First-principles data

[r2SCAN] amorphous InGaZnO₄ generated with a cooling rate of 270 K/ps, O atom (bonded to 2 In and 2 Ga; 2.96 Å from the defect) at interstitial H (charge -1; as H on metal; nearest metals Ga at 1.7 Å, In at 2.0 Å, In at 2.7 Å, Ga at 3.1 Å and Ga at 3.1 Å) (remark: not checked against measurements; a learned potential made the glass; usually not the lowest form at this charge; without the cell's charged background, about 0.2 eV higher per unit of positive charge; with the core hole its sign may differ): initial-state O 1s binding-energy shift (relative to its element's mean in the defect-free film) = -0.03 eV, initial-state O 1s binding-energy shift (relative to the same atom without the defect) = -0.04 eV